{"formula": "AlN(0001) surface with three F atoms per four surface Al atoms", "case": "surface Al atom (bonded to 3 N, and to Cl of the adsorbate; 1.7 Å below the adsorbate-free surface's top heavy atom; one of 2 alike) beside intact adsorbed HfCl4, coverage 1.00 × 10¹⁴ cm⁻²", "xc": "r2SCAN ΔSCF on r2SCAN+rVV10 geometries", "remark": "its lab check passed, but had no case like this; the slab has an unscreened polarization field; a bond of the surface opens", "Al 2p3/2 final-state shift vs. the substrate line [eV]": 0.07}